First-principles data

crystal; space group; system; functional; result
MgZnO2; C2/m; -1.5% biaxial strain in the (001) plane; DFT (PBEsol); "maximum first-shell Mg–neighbour separation r_max 2.137 Å; out-of-plane strain normal to (001) 1.261 %"
high-temperature clinoenstatite (MgSiO3); -; -1.5% biaxial strain in the (001) plane; r2SCAN meta-GGA; "maximum first-shell Mg–neighbour separation r_max 2.274 Å; out-of-plane strain normal to (001) 1.146 %"
MgZrTa2O8; No. 8; +1% biaxial strain in the (001) plane; DFT (PBE); "maximum first-shell Mg–neighbour separation r_max 2.247 Å; out-of-plane strain normal to (001) -0.531 %"
Mg4ZrSnO8; P2/m; +3% biaxial strain in the (001) plane; r2SCAN meta-GGA; "maximum first-shell Mg–neighbour separation r_max 2.389 Å; out-of-plane strain normal to (001) -1.955 %"
ordered Mg0.5Hg0.5F2; No. 65; -; DFT (PBE); maximum first-shell Mg–neighbour separation r_max 2.076 Å
MgCuPCl; No. 25; at 3 GPa; DFT (PBE); "maximum first-shell Mg–neighbour separation r_max 2.450 Å; volume strain εV -8.500 %"
ordered Mg0.25Zn0.75O; No. 8; +2% uniaxial strain along [001]; DFT (PBE); "maximum first-shell Mg–neighbour separation r_max 2.000 Å; avg. transverse strain εT -0.697 %"
ordered Mg0.125Zn0.875O; No. 6; +1.6% uniaxial strain along [010]; DFT (PBE); "maximum first-shell Mg–neighbour separation r_max 1.999 Å; avg. transverse strain εT -0.569 %"
Mg2Cu; No. 70; -2% uniaxial strain along [010]; r2SCAN meta-GGA; "maximum first-shell Mg–neighbour separation r_max 3.394 Å; avg. transverse strain εT 0.538 %"
MgZn2O3; Imm2; -2% uniaxial strain along [010]; DFT (PBE); "maximum first-shell Mg–neighbour separation r_max 1.980 Å; avg. transverse strain εT 0.677 %"
ordered Mg0.5Zn0.5SiO3; No. 8; +1% biaxial strain in the (100) plane; DFT (PBEsol); "maximum first-shell Mg–neighbour separation r_max 2.248 Å; out-of-plane strain normal to (100) -1.379 %"
Mg2CdCaSe4; No. 8; +3% biaxial strain in the (001) plane; r2SCAN meta-GGA; "maximum first-shell Mg–neighbour separation r_max 2.677 Å; out-of-plane strain normal to (001) -3.901 %"